| crystal | symmetry | system | theory | lattice parameter along the a axis [angstrom] | c [angstrom] | average nearest-neighbor distance at the 3-coordinate dopant site [angstrom] | change in cell volume per atom [%] |
|---|---|---|---|---|---|---|---|
| WSSe | P-6m2 | Br_Se defect, 1 in every 8 substituted | PBE+D3(BJ) | 3.205 | 12.60 | 2.627 | 0.463 |